Calculated properties

Sr3LaY3Te8 [R-3m] by r2SCAN+rVV10 → ρ × λ (worst axis) 41.0 ×10⁻¹⁶ Ω m²
tetragonal intermetallic La2MgCo [P4/mmm] by r2SCAN → ρ × λ (worst axis) 26.4 ×10⁻¹⁶ Ω m², transport spin polarisation 10 %